With PBEsol ΔSCF on r2SCAN+rVV10 geometries, we obtain for a C atom (bonded to 3 H and N; one of 6 alike) of intact adsorbed HfCp(NMe2)3 on clean C54-TiSi2(001) (coverage 0.64 per nm²) (remark: not checked against measurements; the thin slab distorts; the surface is metastable, as it has a lower form; partly dissociated, with a bond stretched by over 18%; at best metastable, as a reacted form is lower) a work-function-corrected C 1s BE shift (adsorbate-free surface Φ added) relative to C coordinated to 3 H and one N in tris(dimethylamino)cyclopentadienylhafnium vapor of -1.28 eV.
With PBEsol ΔSCF on r2SCAN+rVV10 geometries, we obtain for a C atom (bonded to 3 H and Si; C-Si 1.85 Å; one of 5 alike) of intact adsorbed SiMe3(NHSiMe3) on bare (0001) β-Si3N4 (coverage 0.67 per nm²) (remark: not checked against measurements; the surface is metastable, as it has a lower form; at best metastable, as a reacted form is lower) a core-level C 1s binding-energy shift (relative to C bonded to 3 H and Si in gaseous SiMe3(NHSiMe3)) of 0.63 eV.
With all-electron r2SCAN ΔSCF on r2SCAN+rVV10 geometries, we obtain for a C atom (bonded to 2 C and S) of gaseous benzenethiol (PhSH) (isolated molecule) a shift in C 1s core ionisation energy relative to carbon attached to 4 H in CH4 gas of 0.29 eV.
With HSE06 ΔSCF on r2SCAN+rVV10 geometries, we obtain for a C atom (in C6H8Ir; bonded to 2 H and 2 C; one of 2 alike) of the adsorbed product of the step O-H* + Ir(MeCp)(chd) → O-Ir(chd)* + MeCpH (chd = 1,3-cyclohexadiene) on α-cristobalite SiO2(101) with 4.9 single silanols per nm² (coverage 0.61 per nm²) (remark: not checked against measurements; the product may have lower forms) a core-level C 1s binding-energy shift (relative to C bonded to 2 H and 2 C in gaseous Ir(MeCp)(chd)) of 0.53 eV.
With r2SCAN ΔSCF on r2SCAN+rVV10 geometries, we obtain for a C atom (in C5H7O2; bonded to O and 2 C; one of 2 alike) of reacted acetylacetone (enol) (split into C5H7O2 (on Y) and H (on O)) on bixbyite (Ia-3) Y2O3 with a hydroxylated (111) face carrying bridging OH at an areal density of 3.1 nm⁻² (coverage 0.52 per nm²) (remark: not checked against measurements; other products may be lower; less sure, as electrons probably drifted into a level that the hole pulls down) a ΔEB(C 1s) relative to C bonded to O and 2 C in the free Hacac molecule, C–O 1.25 Å, C–C 1.43–1.50 Å of -1.69 eV and a final-state (screening) part of the C 1s shift (relative to C bonded to O and 2 C in gaseous Hacac, C-O 1.25 Å, C-C 1.43 to 1.50 Å) of -1.39 eV.
Calculations on a C atom (bonded to H and 2 C, and to 3 Mo of the surface) of intact adsorbed Ru(EtCp)2 on bare Mo(110) slab (coverage 0.89 per nm²) with r2SCAN ΔSCF on r2SCAN+rVV10 geometries (remark: not checked against measurements; partly dissociated, with a bond stretched by over 18%) yield a C 1s core-level shift (CLS), vacuum-aligned by adding the adsorbate-free surface's work function, referenced to C bonded to H, 2 C and Ru in an isolated Ru(EtCp)2 molecule (heavy-neighbour distances 1.43, 1.43 and 2.18 Å) of -0.79 eV, an initial-state part of the C 1s shift (relative to C bonded to H, 2 C and Ru in gaseous Ru(EtCp)2, 1.43, 1.43 and 2.18 Å from its heavy neighbours, after adding the adsorbate-free surface's work function) of 1.81 eV and a final-state (screening) part of the C 1s shift (relative to C bonded to H, 2 C and Ru in gaseous Ru(EtCp)2, 1.43, 1.43 and 2.18 Å from its heavy neighbours, after adding the adsorbate-free surface's work function) of -2.60 eV.
With PBEsol ΔSCF on r2SCAN+rVV10 geometries, we obtain for a C atom (bonded to O and 2 C; one of 3 alike) of intact adsorbed Ir(acac)3 on bare Ir(111) slab (coverage 0.63 per nm²) (remark: not checked against measurements; a charge-transfer final state, so the main line may lie higher) a core-level C 1s binding-energy shift (relative to C bonded to O and 2 C in gaseous Ir(acac)3, after adding the adsorbate-free surface's work function) of 0.27 eV.
With HSE06 ΔSCF, we obtain for a C atom (bonded to 3 Si at 1.77 to 1.78 Å; 2.1 Å from the defect's centre; 5.5 Å into the 4H-SiC from the interface) at a Si vacancy (charge -3; spin moment 1 μB; 3.8 Å into the 4H-SiC from the interface) in a stack of 4H-SiC(11-20) with an overlayer of SiO2 (remark: atoms' shifts narrowly missed their lab check; one small model of the interface; the mean of any spin-split line) a C 1s binding energy shift with respect to the same atom without the defect of -3.13 eV.
Calculations on a C atom (in C2H7GaNO; bonded to 3 H and N; one of 2 alike) of the adsorbed product of the step O-Ga(NMe2)2* + H2O → O-Ga(NMe2)(OH)* + HNMe2 (earlier: Ga(NMe2)3 monomer binds at O-H and loses NMe2 as HNMe2) on ZnO(0001) (wurtzite, hydroxylated, 5.6 bridging OH/nm²) (coverage 0.92 per nm²) with HSE06 ΔSCF on r2SCAN+rVV10 geometries (remark: not checked against measurements; the slab has an unscreened polarization field; the product may have lower forms) yield a core-level C 1s binding-energy shift (relative to C bonded to 3 H and N in gaseous Ga(NMe2)3) of -2.19 eV.
With PBEsol ΔSCF on r2SCAN+rVV10 geometries, we obtain for a C atom (in a molecule with no bond to the surface; bonded to H and 2 C; one of 5 alike) of intact adsorbed SiPh(OMe)3 on hydroxylated α-Al2O3(0001), with 15.3 bridging OH per nm² (coverage 0.73 per nm²) (remark: not checked against measurements) a core-level C 1s binding-energy shift (relative to C bonded to H and 2 C in gaseous SiPh(OMe)3, a mean over 5 such atoms) of -0.46 eV.
With HSE06 ΔSCF on r2SCAN+rVV10 geometries, we obtain for a C atom (bonded to 3 H and C) of intact adsorbed MeCHO on hydroxylated anatase TiO2 (001) facet with 4.7 singly coordinated OH groups per nm² (coverage 0.78 per nm²) (remark: not checked against measurements; the real surface's full reconstruction is left out; at best metastable, as a reacted form is lower) a core-level C 1s binding-energy shift (relative to C bonded to 3 H and C in gaseous MeCHO) of -0.20 eV.
With HSE06 ΔSCF on r2SCAN+rVV10 geometries, we obtain for a C atom (bonded to H, 2 C and Hf; one of 5 alike) of intact adsorbed HfCp(NMe2)3 on hydroxylated monoclinic HfO2(-111), with 2.3 terminal OH and 2.3 bridging OH per nm² (coverage 0.76 per nm²) (remark: not checked against measurements) a C 1s core-level shift (CLS) referenced to the C atom with H, 2 C and Hf neighbors in an isolated HfCp(NMe2)3 molecule of 0.04 eV.
With r2SCAN ΔSCF on r2SCAN+rVV10 geometries, we obtain for a C atom (in C16H41HfN4; bonded to 2 H, N and C; one of 8 alike) of reacted Hf(NEt2)4 (turned into C16H41HfN4 (with H from the slab, on O)) on ZrO2(-111) (monoclinic, hydroxylated, bridging OH at 4.5 nm⁻²) (coverage 0.56 per nm²) (remark: not checked against measurements; other products may be lower) a core-level C 1s binding-energy shift (relative to C bonded to 2 H, N and C in gaseous Hf(NEt2)4, a mean over 8 such atoms) of -0.37 eV, an initial-state part of the C 1s shift (relative to C bonded to 2 H, N and C in gaseous Hf(NEt2)4, a mean over 8 such atoms) of 0.26 eV and a final-state (screening) part of the C 1s shift (relative to C bonded to 2 H, N and C in gaseous Hf(NEt2)4, a mean over 8 such atoms) of -0.63 eV.
With RPBE ΔSCF on r2SCAN+rVV10 geometries, we obtain for a C atom (in a molecule with no bond to the surface; bonded to H, 2 C and Ru; one of 8 alike) of intact adsorbed Ru(EtCp)2 on bare NiAl(110) (coverage 1.08 per nm²) (remark: not checked against measurements; the hole is probably overscreened in this small cell) a core-level C 1s binding-energy shift (relative to C bonded to H, 2 C and Ru in gaseous Ru(EtCp)2, a mean over 8 such atoms, after adding the adsorbate-free surface's work function) of -0.87 eV.
Calculations on a C atom (bonded to 3 H and C) of intact adsorbed Si(nPr)Cl3 on bare W(110) slab (coverage 0.88 per nm²) with r2SCAN ΔSCF on r2SCAN+rVV10 geometries (remark: not checked against measurements; at best metastable, as a reacted form is lower) yield a core-level C 1s binding-energy shift (relative to C bonded to 3 H and C in gaseous Si(nPr)Cl3, after adding the adsorbate-free surface's work function) of -1.11 eV, an initial-state part of the C 1s shift (relative to C bonded to 3 H and C in gaseous Si(nPr)Cl3, after adding the adsorbate-free surface's work function) of 0.73 eV and a final-state (screening) part of the C 1s shift (relative to C bonded to 3 H and C in gaseous Si(nPr)Cl3, after adding the adsorbate-free surface's work function) of -1.84 eV.
With PBEsol ΔSCF on r2SCAN+rVV10 geometries, we obtain for a C atom (in C3H7O; bonded to H, O and 2 C) of the adsorbed product of the step Ti(OiPr)4 → Ti(OiPr)3* + OiPr* on clean (100)-oriented TiN surface (coverage 0.86 per nm²) (remark: not checked against measurements; not fully relaxed in its magnetic state; the product may have lower forms; the hole is probably overscreened in this small cell) a core-level C 1s binding-energy shift (relative to C bonded to H, O and 2 C in gaseous Ti(OiPr)4, after adding the adsorbate-free surface's work function) of -1.50 eV.